{"formula": "NiSi2", "sg": "Fm-3m", "case": "dissolved W, rich limits set by the pure elements or spontaneous vacancies, ignoring other compounds", "xc": "PBEsol on r2SCAN geometries", "remark": "the same calculation in r2SCAN missed its lab check", "activation energy for Ni-vacancy-mediated diffusion at equilibrium under Ni-rich conditions, referenced to the most stable site [eV]": 7.03, "Si-rich equilibrium activation enthalpy of diffusion via V_Ni, with its most stable site as the zero of energy [eV]": 4.32}